DFT results

[r2SCAN meta-GGA] orthorhombic La2HfO5 [Cmcm, no. 63]: vibrational contribution to the free energy at 50 K = 54 meV atom⁻¹, vibrational contribution to the free energy at 100 K = 52 meV atom⁻¹, vibrational contribution to the free energy at 200 K = 40 meV atom⁻¹, vibrational contribution to the free energy at 298 K = 19 meV atom⁻¹, vibrational contribution to the free energy at 600 K = -83 meV atom⁻¹, vibrational contribution to the free energy at 1000 K = -274 meV atom⁻¹
[r2SCAN meta-GGA] hexagonal La5Sn3Br [P6_3/mcm, no. 193]: vibrational contribution to the free energy at 50 K = 16 meV atom⁻¹, vibrational contribution to the free energy at 100 K = 8 meV atom⁻¹, vibrational contribution to the free energy at 200 K = -23 meV atom⁻¹, vibrational contribution to the free energy at 298 K = -66 meV atom⁻¹, vibrational contribution to the free energy at 600 K = -243 meV atom⁻¹, vibrational contribution to the free energy at 1000 K = -537 meV atom⁻¹